Simulation summary

* fourth transition state in the aqueous cleavage of the Sc-O bond of Sc(OH)2(H2O)-OSi(OH)3 (a cluster model of a silicate of Sc) by HF2⁻, 3 further explicit waters, etchant at 1 mol/L, a path on which the metal first binds the new group; at this point: Sc-O breaks: B3LYP-D4/C-PCM Sc–O_LG distance (LG: leaving group) 2.801 Å, magnitude of the imaginary frequency ν‡ 48 cm-1
* the transition state in the aqueous cleavage of the Sc-O bond of Sc(OH)2(H2O)-OSi(OH)3 (a cluster model of a silicate of Sc) by OH⁻, 3 further explicit waters, etchant at 1 mol/L, hydrolysis; at this point: Sc-O breaks: B3LYP-D4/C-PCM Sc–O_LG distance (LG: leaving group) 3.005 Å, magnitude of the imaginary frequency ν‡ 79 cm-1